MoReTe4 (P-6m2) by LDA -> density of states within about 0.2 eV of the Fermi level 0.679 states/eV per atom, largest spin moment on one atom 0.033 μB